First-principles data

formula; space group; system; theory; remark; result
Sr₇PbCu₁₆O₂₄; Pmmm, orthorhombic; -; HSE06, on the structure from r²SCAN+U, of the electrons alone, at long wavelengths; -; "refr. index 2.180; birefringence magnitude 0.567"
GaTaO₄; I4₁md, tetragonal; -; r2SCAN; -; magnetic moment 0.00 μ_B/atom
HfTa₂Ir₂CuInSn₂; Imm2, orthorhombic; -; r2SCAN; -; formation energy -0.45 eV per atom
Ni₅Al₂O₈; Immm, orthorhombic; (110) slab; r²SCAN+U; may be polar; E_surf 1.26 J/m²